{"compound": "ordered Si₀.₅Ge₀.₅O₂", "space_group": "C222₁, orthorhombic", "method": "HSE06+D3(BJ)", "remark": "doubtful: it includes the strain energy of another functional's geometry", "enthalpy of mixing ΔH_mix from the P41212 end members SiO₂ and GeO₂ [meV per atom]": 8.359}
{"compound": "cubic HgTe", "space_group": "F4̄3m, cubic", "system": "(110) slab, slab thickness = 9.2 Å", "expt.": "HgTe (F-43m): electron affinity 5.5 eV", "method": "DFT-PBEsol", "electron affinity (EA) [eV]": 4.25}